L12 Pt3In (Pm-3m), interstitial H | r2SCAN meta-GGA | binding energy Eb of one inserted H atom: -0.18 eV | excess volume of the cell with one added H atom over the pristine cell: 3.5 Å3 | total magnetic moment of the cell with one extra H atom relative to the pristine cell: 0.00 μB
cubic Ni3CuAl4 (Im-3m), H in an interstitial position | GGA-PBE | binding energy Eb of one inserted H atom: -0.77 eV | excess volume of the cell with one added H atom over the pristine cell: 3.3 Å3 | total magnetic moment of the cell with one extra H atom relative to the pristine cell: 0.00 μB
tetragonal UIrSi3 (I4mm), H in an interstitial position | r2SCAN meta-GGA | binding energy Eb of one inserted H atom: -0.62 eV | excess volume of the cell with one added H atom over the pristine cell: 4.3 Å3 | total magnetic moment of the cell with one extra H atom relative to the pristine cell: 0.05 μB
monoclinic Ca5Pt2 (C2/c), H in an interstitial position | r2SCAN meta-GGA | binding energy Eb of one inserted H atom: 0.73 eV | excess volume of the cell with one added H atom over the pristine cell: -7.4 Å3 | total magnetic moment of the cell with one extra H atom relative to the pristine cell: 0.00 μB
tetragonal Nd3Lu4Mg13 (P4/mmm), H in an interstitial position | r2SCAN meta-GGA (remark: 4f moments left out) | binding energy Eb of one inserted H atom: 0.51 eV | excess volume of the cell with one added H atom over the pristine cell: -0.8 Å3 | total magnetic moment of the cell with one extra H atom relative to the pristine cell: 0.00 μB
orthorhombic Y2Zr3Pt3 (Cmcm), H in an interstitial position | r2SCAN meta-GGA | binding energy Eb of one inserted H atom: 1.02 eV | excess volume of the cell with one added H atom over the pristine cell: 1.0 Å3 | total magnetic moment of the cell with one extra H atom relative to the pristine cell: 0.00 μB
rhombohedral TiNbMoB6 (R3m), H in an interstitial position | r2SCAN meta-GGA | binding energy Eb of one inserted H atom: -0.67 eV | excess volume of the cell with one added H atom over the pristine cell: 1.5 Å3 | total magnetic moment of the cell with one extra H atom relative to the pristine cell: 0.00 μB
tetragonal ScFe4Al8 (I4/mmm), H in an interstitial position | r2SCAN meta-GGA | binding energy Eb of one inserted H atom: -0.14 eV | excess volume of the cell with one added H atom over the pristine cell: 1.3 Å3 | total magnetic moment of the cell with one extra H atom relative to the pristine cell: -0.70 μB